Computed values

crystal	space group	system	functional	remark	result	expt.
CaAlAg4	F-43m	-	r2SCAN-L	-	volume per atom 20.1 A^3/atom	-
Sc2Se3	C2/c	-	PBEsol0	-	theoretical smallest direct gap 2.298 eV	Sc2Se3 (Fddd): band gap = 2.13 eV
KLi2P	R3m	-	DFT (LDA)	-	theoretical energy gap 0.30 eV	-
Fr2CuCl5	P4/mmm	-	DFT-PBEsol	-	lattice parameter a 7.184 angstrom; c-axis length 5.060 angstrom; density 4.368 g/cc; average nearest-neighbor distance 2.629 angstrom	-
Rb2AuCuTe2	C2/m	-	SOGGA11	-	volume per atom 48.8 A^3/atom	-
Cu2ZnTiS4	I-42m	-	DFT-PBEsol	without LO-TO splitting	highest-frequency Γ mode without LO–TO splitting 411 cm⁻¹	-
TaCuAl	P4/nmm	-	DFT-PBEsol	-	product of resistivity and electron mean free path in the ab plane 9.348 10⁻¹⁶ Ω m²; bulk resistivity × MFP, c direction 23.72 10⁻¹⁶ Ω m²; VRH Poisson's ratio 0.364	-
ScInN2	I41/amd	+1.5% biaxial strain in the (001) plane, other dimensions held	DFT-r2SCAN	-	theoretical energy gap 1.84 eV	-
Ti2NbSi2	P4/mbm	+3% uniaxial strain along [110], other dimensions held	DFT-HSE06	-	softest optical mode frequency at q = 0 (negative if unstable) 123.0 cm⁻¹	-
MoCuNi2	Pmm2	-	DFT-PBEsol	-	room-temperature resistivity 30.7 μΩ cm	-
BaAg2Sn	R-3m	-	r2SCAN+SOC	-	density of states within about 0.2 eV of the Fermi energy 0.290 states/eV per atom; average Fermi velocity 7.432 10⁵ m/s	-
BaSr5Si2O10	Fmm2	-1.2% biaxial strain in the (001) plane	SOGGA11	-	theoretical energy gap 4.41 eV	-